First-principles data

rhombohedral MgBaS2O8 in R-3 by DFT (PBEsol) -> atomic volume 12.6 Å^3/atom
tetragonal beryllium selenide in P4/nmm, under uniaxial strain of -1% in the [100] direction by HSE06+D3 -> atomic volume 18.5 Å^3/atom